{"formula": "monolayer of MoS2, then modified (S replaced by 2 O: 11.5 per nm²)", "case": "recoil ejection of MoO4 from the surface, kick along the outward normal to the group MoO4 as a whole with ligands that it shared with its neighbours, which has 2 Mo-O and 3 O-Mo bonds to the surface and whose Mo lies 1.85 Å below the highest atom, 1.40 nm² cell at 0 K, one trajectory after a recoil of 24.06 eV, the departing fragment being the kicked atoms with any ligands that hung on them, less any that have broken away", "xc": "r2SCAN molecular dynamics", "magnetization inside the outgoing fragment's atomic spheres at 85.38 fs [Bohr magnetons]": 0.00, "magnetization inside the outgoing fragment's atomic spheres at 101.88 fs [Bohr magnetons]": 0.00, "magnetization inside the outgoing fragment's atomic spheres at 118.45 fs [Bohr magnetons]": 0.00, "magnetization inside the outgoing fragment's atomic spheres at 141.22 fs [Bohr magnetons]": 0.00, "magnetization inside the outgoing fragment's atomic spheres at 164.05 fs [Bohr magnetons]": 0.00, "magnetization inside the outgoing fragment's atomic spheres at 173.51 fs [Bohr magnetons]": 0.00}
{"formula": "protolysis of Sn(N(CH3)2)4 by N2H4 in the gas phase, giving Sn(N(CH3)2)3(NH2NH) and HN(CH3)2", "xc": "PBE0-D3(BJ)//ωB97X-D3(BJ)", "remark": "the same calculation in ωB97M-V missed its lab check on activation energies", "enthalpy of the singlet transition state relative to the separated reactants at 298 K [kJ/mol]": 21.4}
{"formula": "amorphous indium zinc oxide with an atomic In:Zn ratio of 1:2", "case": "O atom (bonded to 2 In and 2 Zn at 1.95 to 2.28 Å), quenched structure 7, no defects", "xc": "HSE06 on r2SCAN geometries", "remark": "such values missed their lab check; a learned potential made the glass; the sign means little, as η is near 1", "¹⁷O quadrupole coupling C_Q (eQV_zz/h) [MHz]": -3.14}
{"formula": "Mo(110), with half a layer of O in threefold hollows (2×1)", "case": "band of the symmetric N-H stretch of NH2 bonded to Mo and N (one mode per cell) at the reacting site after the step N2H4 → NHNH2* + H* (N2H4 dissociates at a bond to H), 1.1 nm² cell", "xc": "rev-vdW-DF2", "remark": "the product may have lower forms", "avg. bond length (stretching bonds) [Å]": 1.033}
{"formula": "an adlayer of CN on Al/Cu-terminated η2-CuAl(001) (axes b < c < a)", "case": "1.23 nm² cell", "xc": "RPBE//rev-vdW-DF2", "remark": "not checked against measurements", "adlayer energy of formation normalized per adsorbate, 0.8 adsorbates per nm², reference gases CH4, NH3 and H2 [eV]": 2.33, "adlayer energy of formation normalized per adsorbate, 4.1 adsorbates per nm², reference gases CH4, NH3 and H2 [eV]": 2.49}
{"formula": "reaction Ir(acac)3* → Ir(acac)2* + acac* on Ir(211) precovered with 5.5 NH per nm²", "case": "1.82 nm² cell, acac: acetylacetonate", "xc": "harmonic transition-state theory on r2SCAN+rVV10//rev-vdW-DF2", "remark": "the same calculation in rev-vdW-DF2 missed its lab check on clean surfaces' barriers; the layer rearranges into a higher form than its reference, and a lower one may exist; the search may have missed a lower arrangement of the layer; DFT didn't follow the whole path; may be too fast, as any rise to the separated fragments isn't counted", "log10(kf/s⁻¹) at 200 °C": -8.4, "log10(kf/s⁻¹) at 300 °C": -4.4, "log10(kf/s⁻¹) at 400 °C": -1.7, "log10 of the reactive sticking probability at 300 °C, assuming no blocking by the layer": -8.3}
{"formula": "amorphous HfO2 slab bearing 6.7 OH per square nanometer of surface", "case": "band of the O-H stretch of hydrogen-bonded OH bonded to two Hf (the lower in wavenumber of 2 such; one mode per cell) at the reacting site after the step O-H* + O-HfCl3* → (O)2HfCl2* + HCl (earlier: HfCl4 binds at O-H and loses Cl as HCl), in-plane cell area of 1.2 nm²", "xc": "PBEsol", "remark": "such values missed their lab check in r2SCAN+rVV10; one small patch, and a learned potential made the glass; the product may have lower forms", "harmonic vibrational wavenumber ν̃ [1/cm]": 3389}
{"formula": "α-Al2O3 (surface orientation (0001), no adsorbates)", "case": "ordered monolayer of the thiol C18H38S (R-SH → RS* + H*, R = octadecyl, H* on a surface anion), 1-molecule cell, 2.56 molecules/nm²", "xc": "r2SCAN+rVV10 on rev-vdW-DF2 geometries", "remark": "not checked against measurements", "reaction energy per molecule relative to the uncoated surface and gas-phase molecules (negative = favorable) [eV]": -2.92}
{"formula": "Mn substituting for Al at the coincidence interface of Al-terminated θ-CuAl2(001) with two sheets of graphene", "case": "substituting on the most compressed Al site, one solute atom per 1.08 nm², matched at 3:20 surface cells, rotated by 15°, graphene strained by 3.5% and -0.4%", "xc": "r2SCAN+rVV10", "remark": "not checked against measurements; an idealized interface, with no sites tried inside the graphene", "segregation energy E_seg (zero: solute substituting in bulk CuAl2, negative: bound) [eV]": 0.06}
{"formula": "germanium–germanium bond cleavage of Ge(OH)3–GeH3 by acid hydrolysis with H3O⁺ in water, modelling germanium", "case": "3 additional explicit water molecules, 1 M etchant, associative mechanism", "xc": "ωB97M-V/C-PCM//B3LYP-D4", "remark": "this method missed its lab check; probably too high, as the hydronium must stay beside the bond; ωB97M-V's barriers for Ge and SiGe are far above those from measured etch rates", "Gibbs free energy barrier at 25 °C (largest rise from the reactants or any preceding minimum) [kJ/mol]": 235.2, "log10 of the per-bond transition state theory rate in s⁻¹ at 25 °C in 1 M etchant": -28.4}
{"formula": "polar orthorhombic Hf0.5Zr0.5O2 (space group 29) with cation-site La at 12.5% and compensating O vacancies on 3.12% of the O sublattice", "case": "lattice-matched to the polar phase's (001) plane under +2% biaxial strain, own minimum-energy orientation, cation disorder from a single Hf14Zr14La4O62 SQS", "xc": "HSE06 on r2SCAN+rVV10 geometries", "remark": "not checked against measurements; the polar phase is strongly distorted; the best-oriented polar phase is strongly distorted", "total energy relative to the ferroelectric orthorhombic (Pca2_1) film [meV per formula unit]": -10.1}
{"formula": "amorphous In-Ga oxide (In:Ga = 2:1)", "case": "In atom (bonded to 6 O; to 5 O without the defect; 2.54 Å from the defect) at an O vacancy (charge +2; the missing O was bonded to 3 In; nearest metals In at 1.8 Å, In at 2.1 Å, In at 2.5 Å, In at 3.3 Å and Ga at 3.3 Å)", "xc": "r2SCAN", "remark": "such values missed their lab check, which had only other elements; a learned potential made the glass; includes a lasting rearrangement of the glass", "¹¹⁵In NMR quadrupolar coupling parameter C_Q [MHz]": 129, "asymmetry parameter η of the electric field gradient tensor": 0.36}
{"formula": "gas-phase dissociation TiPh(OMe)3⁻ → TiPh(OMe)2 + OCH3⁻", "xc": "ωB97M-V//ωB97X-D3(BJ)", "remark": "not checked against measurements", "dissociation energy D_0 [eV]": 3.45}
{"formula": "a-Si2N2O whose surface holds 1.7 NH2, 3.4 OH and 3.4 NH per nm²", "case": "Cl atom (bonded to Al; accepting an H bond from N; one of 3 alike) of intact adsorbed AlCl3, areal coverage of 0.85 per square nanometer", "xc": "r2SCAN on r2SCAN+rVV10 geometries", "remark": "one small patch, and a learned potential made the glass; the surface is metastable, as it has a lower form; a bond of the surface opens", "atoms-in-molecules (AIM) charge on Cl in the ground state [e]": -0.81, "Bader charge on Cl in the core-hole state, including the charge of the hole [e]": 0.03, "Bader electrons gained by the adsorbate upon core-hole creation (overestimates the charge transfer)": 0.09, "full span of initial-state Cl 2p3/2 XPS shifts within the set of like atoms (highest − lowest) [eV]": 0.33}
{"formula": "silanol-terminated SiO2(101) in the α-cristobalite structure, αOH = 4.9 OH/nm² (single silanols only)", "case": "reaction O-Ni(iPr-amd)* + H2O + H2O → O-Ni(OH)* + HiPr-amd + H2O (co-reactant's ligand exchange; following O-H* + Ni(iPr-amd)2 → O-Ni(iPr-amd)* + HiPr-amd; the grafted Ni is bonded to one O and one OH of the surface; iPr-amd = N,N'-diisopropylacetamidinato), A = 1.63 nm² per surface cell", "xc": "r2SCAN+rVV10", "remark": "the reference surface isn't in its lowest form; the reference surface relaxed to a lower form", "net Bader charge of the reacting Ni atom at the saddle point [e]": 1.28}
{"formula": "4H-silicon carbide", "case": "tin-for-silicon substitution, 4H, hexagonal silicon site, neutral charge state", "xc": "HSE06 (partly with r2SCAN force constants) + T-matrix", "remark": "not checked against measurements; from a small supercell, whose images affect the defect strongly", "lowest resonant phonon-scattering frequency, sharp or broad, from the scattering phase shifts [THz]": 4.8}
{"formula": "Ta", "sg": "Im-3m", "case": "free-standing 1.97 nm diameter [111] nanowire, 48 atoms per repeat", "xc": "r2SCAN", "mean relative bond-length change Δd/d0 on relaxing the ideal bulk-truncated structure [%]": -1.3, "maximum wire width measured from nucleus to nucleus [Å]": 18.4}
{"formula": "layer-doped t-HfO2 (P42/nmc, La cation fraction 6.25%, adjacent cation planes parallel to the polar phase's ac plane filled in succession, charge compensated by vacancies on 1.56% of the O sublattice)", "case": "relaxed lattice, Hf30La2O63 simulation cell", "xc": "r2SCAN+rVV10", "remark": "not checked against measurements; the tetragonal cell is distorted, and is tetragonal only on average", "mean optical dielectric constant": 4.72}
{"formula": "gallium nitride", "case": "complex formed by a calcium-for-gallium substitution and lithium in an interstitial position, charge +1, spin 1/2, about Cs symmetry, nucleus: Ga with 4 N at 1.93 to 1.95 Å, 4.6 Å from the atom with the most spin, mean of 2 alike", "xc": "HSE06", "⁶⁹Ga nuclear quadrupole coupling eQV_zz/h [MHz]": -5.73, "ηQ": 0.50, "net spin within the atom's Voronoi cell [electrons]": 0.004, "local p-channel spin population (PAW-sphere projection) [electrons]": 0.004, "atomic d spin population ρd (PAW sphere) [electrons]": 0.002}
{"formula": "first transition state in SiO2 etching by aqueous HF with H3O⁺, modeled as Si-O bond breaking in the Si(OH)3-OSi(OH)2F cluster", "case": "3 further explicit waters, etchant at 1 mol/L, its parts already together, associative path; at this point: Si-F forms and 2 H transfers", "xc": "ωB97M-V/SMD//B3LYP-D4", "Si(central)–O(leaving) Wiberg index": 0.67, "IAO atomic charge at the Si centre [e]": 1.94, "IAO partial charge of the leaving oxygen atom [e]": -1.02, "Wiberg index of the developing Si···F bond": 0.22}
{"formula": "amorphous phase of In-Ga-Zn-O with 1:4:1 cation stoichiometry", "case": "In atom (bonded to 4 O at 2.05 to 2.11 Å), quenched structure 8, no defects", "xc": "HSE06 on r2SCAN geometries", "remark": "such values missed their lab check, which had only other elements; a learned potential made the glass", "¹¹⁵In NMR quadrupolar coupling parameter C_Q [MHz]": 230}
{"formula": "Si0.5Ge0.5(100)(2×1) surface with one chlorine atom bonded to each end of every dimer", "case": "O atom (bonded to Ru, and to Si of the surface; one of 2 alike) of intact adsorbed RuO4, areal coverage of 0.82 per square nanometer", "xc": "HSE06 ΔSCF on r2SCAN+rVV10 geometries", "remark": "its lab check passed, but had no case like this; one random arrangement of the alloy; at best metastable, as a reacted form is lower; a bond of the surface opens; less sure, as electrons probably drifted into a level that the hole pulls down", "O 1s core-level binding energy (CLBE, from the surface's pre-adsorption vacuum level, aligned to one measured peak) [eV]": 536.60}
{"formula": "amorphous Si52N56H16 (a model of Si-rich SiN:H at 13 at.% H concentration)", "case": "reaction Si-H + H2 → Si-H + H2 of one molecule with one Si-H bond, one representative scissile bond of 1.48 Å, first coordination shells: 1 H and 3 N around the attacked Si, 1 Si around the leaving H", "xc": "r2SCAN+rVV10", "remark": "the glass is a bond-switching model", "calculated electronic gap of the cell at k = 0 before the gas molecule enters [eV]": 2.65, "calculated Eg(Γ) of the cell in the reactant complex [eV]": 2.64, "calculated Eg (Γ point, TS) [eV]": 2.64, "calculated Γ-point band gap of the product supercell [eV]": 2.65}
{"formula": "a-HfO2-coated a-InGaZnO4", "case": "In atom (bonded to 5 O at 2.06 to 2.44 Å and 1 F at 2.11 Å; bonded to the added F; 1.6 Å into the amorphous InGaZnO4 from the interface) at an O vacancy with added F (charge +1; 0.9 Å into the amorphous InGaZnO4 from the interface) in a stack", "xc": "HSE06 ΔSCF", "remark": "atoms' shifts narrowly missed their lab check; one small model of the interface; includes a wider rearrangement of the stack", "EB(In 3d, with defect) − EB(In 3d, same atom without defect) [eV]": 0.22}